First-principles data

Task: estimate the MACE-MPA-0 (machine-learned potential) result for LaY2Ni9 in R-3m, No. 166.
Answer: incompressibility 122 GPa

Task: estimate the r²SCAN+SOC result for a (110)-oriented Ti4TaRu surface in C2/m, No. 12 (11.6 Å thick).
Answer: E_surf 2.28 J/m2